[DFT (r2SCAN)] LaFeGeSi (150) surface (Cmcm, No. 63): surface energy per unit area = 0.95 J m⁻²
[hybrid DFT (HSE06)] FeOCl-type ZrNI: calculated min. direct gap = 2.19 eV, calculated energy gap including spin-orbit interaction = 2.02 eV